We ran rev-vdW-DF2//r2SCAN+rVV10 on the etch step (*Si)3SiF + FNO(g) → (*Si)2SiF2 + *Si(NO) (FNO breaking the Si-Si back bond) on Si(111), with one F on each top Si atom (1.15 nm² cell) (remark: not checked against measurements) and found that its adsorption energy before reaction (negative if bound) is -0.25 eV. When the etch step (*Ge)(*GeCl)(*Si)SiCl + HCl(g) → (*Ge)(*Si)SiCl2 + *GeHCl (HCl breaking the Si-Ge dimer bond) on Si0.5Ge0.5(100)-(2×1), with one Cl on each dimer atom (1.22 nm² cell) is calculated with ωB97M-V//r2SCAN+rVV10 (remark: not checked against measurements; one random arrangement of the alloy), the adsorption energy before reaction (negative if bound) is -0.16 eV and the reaction energy (from the separated reactants to the product) is -0.21 eV. We ran rev-vdW-DF2//r2SCAN+rVV10 on the reaction SiH2Cl2(g) → SiH2Cl* + Cl* (dissociative adsorption) at the two atoms of one dimer (bare Si and bare Si) on H-covered silicon (001) surface with 2×1 periodicity, apart from the reaction site, containing one C atom in the nearest like top-layer site not bonded to the reaction site (2.36 nm² cell) (remark: not checked against measurements) and found that its adsorption energy before reaction (negative if bound) is -0.44 eV and its reaction energy (from the separated reactants to the product) is -2.24 eV. We ran r2SCAN+rVV10 on the etch step (*O)3SiF + MeOH(g) → (*O)2SiF(OCH3) + *OH (MeOH breaking the Si-O back bond) on OH-functionalized amorphous SiO$_2$ at 4.1 OH/nm² (at the Si that starts bonded to F at 1.58, O at 1.60, O at 1.61 and O at 1.63 Å, whose 1.63 Å bond breaks, 1.45 nm² cell) (remark: not checked against measurements; one patch of a glass that a learned potential made; one site of one small amorphous model; the reference surface relaxed to a lower form; the surface is metastable, as it has a lower form) and found that its adsorption energy before reaction (negative if bound) is -0.67 eV and its reaction energy (from the separated reactants to the product) is -1.17 eV.